Computed values

| Formula | Symmetry | Method | Refractive indices for light polarised (across c) | Refractive indices for light polarised (along c) |
|---|---|---|---|---|
| tetragonal Mg2CdZnSe4 | I-42m | DFT (r2SCAN) | 2.295 | 2.259 |